Crystal; Case; Functional; Remark; Result
NH2O⁻-mediated Si–Ge bond scission in the SiGe model cluster Si(OH)3-GeH3 in water; extra explicit waters: 3, etchant: 1 M, mechanism: associative; ωB97M-V/SMD//B3LYP-D4; this method missed its lab check; "E_el(reactant complex) − E_el(separated reactants) -97.0 kJ mol⁻¹; electronic energy of the first saddle point (Si–O bond formation) measured from the separated reactants -61.9 kJ mol⁻¹; electronic energy of the first intermediate (adduct) relative to the separated reactants -81.3 kJ mol⁻¹; electronic energy of the silicon–germanium bond cleavage transition state (TS2) referenced to the infinitely separated reactants -73.7 kJ mol⁻¹; INT2 electronic energy relative to infinitely separated reactants (bond broken, new substituent on the central atom) -115.6 kJ mol⁻¹; ΔE_el of the H-transfer transition state TS3 vs. separated reactants -85.9 kJ mol⁻¹"
post-reactive complex for InH2F + AlH3 → InH3 + AlH2F (ligand exchange, gas phase); S = 0; PBE0-D3(BJ)//ωB97X-D3(BJ); not checked against measurements; relative enthalpy at 298 K (vs. separated reactants) -220.0 kJ mol⁻¹
amorphous SiOCN with 11% H (modelled as Si40O40N18C10H14); reaction Si-N + CH3OH → Si-OCH3 + H-N of one molecule with one Si-N bond, at one 1.74 Å bond picked as typical, with the attacked Si bonded to 2 O and 2 N, and the leaving N to 3 Si at angles of 107° and 124° to the bond; rev-vdW-DF2 on r²SCAN+rVV10 geometries; "the same calculation in r2SCAN+rVV10 missed its lab check on reaction energies; the glass is a bond-switching model"; ΔE_rxn (vs. free molecule + empty glass, negative = favourable) 1.15 eV
OH adsorbed on GaN(10-10), with one OH on each top Ga and one H on each top N; 1.01 intact molecules per nm²; rev-vdW-DF2//r²SCAN+rVV10; "not checked against measurements; at best metastable, as a reacted form is lower in r2SCAN+rVV10"; adsorbate binding energy E_b (more negative = stronger binding) -0.62 eV